First-principles data

Crystal, Symmetry, System, Functional, Result
(001)-oriented tetragonal MgZnO2 surface, "I4_1/amd, no. 141", 6.4 Å film, PBEsol, γ_surf 0.86 J m-2
γ-GaSe, "R3m, no. 160", "point defect V_Ga (q = 0) (site 2 of 2), under -1.5% of biaxial strain in the (0001) plane, 28-atom cell, Se-rich", PET-OMAD-S+D3(BJ) (machine-learned potential), formation energy E_f 0.96 eV